{"formula": "tetragonal YHgPb2", "sg": "P4/mmm", "xc": "DFT (r2SCAN)", "N(EF) [per eV per atom]": 0.49}
{"formula": "orthorhombic Ta3GeB", "sg": "Cmcm", "xc": "DFT (r2SCAN)", "N(EF) [per eV per atom]": 0.26}
{"formula": "tetragonal Sr8Pd5Pt", "sg": "I-4", "xc": "DFT (r2SCAN)", "N(EF) [per eV per atom]": 0.38}
{"formula": "Ti2NbCu2Zn2", "sg": "C2/m", "xc": "DFT (r2SCAN)", "N(EF) [per eV per atom]": 0.56}
{"formula": "orthorhombic manganese", "sg": "Cmcm", "xc": "DFT (r2SCAN)", "N(EF) [per eV per atom]": 0.72}
{"formula": "tetragonal Ni6AlSb", "sg": "P4/mmm", "xc": "DFT (r2SCAN)", "N(EF) [per eV per atom]": 0.62}
{"formula": "NiPdCu3", "sg": "P-1", "xc": "DFT (r2SCAN)", "N(EF) [per eV per atom]": 0.48}
{"formula": "Ca2Rh3CuGe4", "sg": "P-4m2", "xc": "DFT (r2SCAN)", "N(EF) [per eV per atom]": 0.58}
{"formula": "tetragonal Ca2RhCu3Ge4", "sg": "P-4m2", "xc": "DFT (r2SCAN)", "N(EF) [per eV per atom]": 0.43}
{"formula": "cubic NiCo4S8", "sg": "F-43m", "xc": "DFT (r2SCAN)", "N(EF) [per eV per atom]": 0.43}
{"formula": "hexagonal Sc3OsAl3Si2", "sg": "P-62m", "xc": "DFT (r2SCAN)", "N(EF) [per eV per atom]": 0.21}
{"formula": "Pd7Au3Zn2", "sg": "Fmmm", "xc": "DFT (r2SCAN)", "N(EF) [per eV per atom]": 0.56}
{"formula": "tetragonal MgHfGa6", "sg": "P4/mmm", "xc": "DFT (r2SCAN)", "N(EF) [per eV per atom]": 0.35}
{"formula": "Hf6C2N3", "sg": "P-31m", "xc": "DFT (r2SCAN)", "N(EF) [per eV per atom]": 0.25}
{"formula": "cubic LiCu2Si", "sg": "Fm-3m", "xc": "DFT (r2SCAN)", "N(EF) [per eV per atom]": 0.22}
{"formula": "tetragonal VFeRh14", "sg": "P4/mmm", "xc": "DFT (r2SCAN)", "N(EF) [per eV per atom]": 1.09}
{"formula": "tetragonal Hf2FeGa", "sg": "P4/mmm", "xc": "DFT (r2SCAN)", "N(EF) [per eV per atom]": 0.43}
{"formula": "tetragonal LaYCo4B4", "sg": "P4/mmm", "xc": "DFT (r2SCAN)", "N(EF) [per eV per atom]": 0.39}
{"formula": "orthorhombic Sr2Zn3Ge", "sg": "Pmm2", "xc": "DFT (r2SCAN)", "N(EF) [per eV per atom]": 0.48}
{"formula": "trigonal PtAuIn2", "sg": "P-3m1", "xc": "DFT (r2SCAN)", "N(EF) [per eV per atom]": 0.36}
{"formula": "hexagonal Zr2Ir3Ga", "sg": "P63/mmc", "xc": "DFT (r2SCAN)", "N(EF) [per eV per atom]": 0.67}
{"formula": "orthorhombic Ba3AuIn", "sg": "Fmmm", "xc": "DFT (r2SCAN)", "N(EF) [per eV per atom]": 0.72}
{"formula": "CaCu5-type SrCu5", "xc": "DFT (r2SCAN)", "N(EF) [per eV per atom]": 0.47}
{"formula": "CePuBr5", "sg": "P21/m", "xc": "r2SCAN+rVV10", "N(EF) [per eV per atom]": 0.35}
{"formula": "orthorhombic Sc3Mg2Hf2", "sg": "Cmmm", "xc": "DFT (r2SCAN)", "N(EF) [per eV per atom]": 0.64}
{"formula": "orthorhombic Ca2Ni2Ge", "sg": "Fdd2", "xc": "DFT (r2SCAN)", "N(EF) [per eV per atom]": 0.37}
{"formula": "monoclinic Ni5Pt7", "sg": "Pm", "xc": "DFT (r2SCAN)", "N(EF) [per eV per atom]": 0.79}
{"formula": "tetragonal RuPd3Pt4", "sg": "I4/mmm", "xc": "DFT (r2SCAN)", "N(EF) [per eV per atom]": 1.34}
{"formula": "monoclinic Sr2Cu2Au", "sg": "C2/m", "xc": "DFT (r2SCAN)", "N(EF) [per eV per atom]": 0.43}
{"formula": "orthorhombic BaRh2Al3", "sg": "Cmcm", "xc": "DFT (r2SCAN)", "N(EF) [per eV per atom]": 0.43}
{"formula": "monoclinic PtAuZn4", "sg": "C2/m", "xc": "DFT (r2SCAN)", "N(EF) [per eV per atom]": 0.29}
{"formula": "hexagonal SrNiZn", "sg": "P-6m2", "xc": "DFT (r2SCAN)", "N(EF) [per eV per atom]": 0.48}